According to DFT (LDA), La<sub>4</sub>IrO<sub>7</sub> (space group #12) has an electronic density of states near the Fermi level (within about 0.4 eV) of 0.239 states/eV per atom.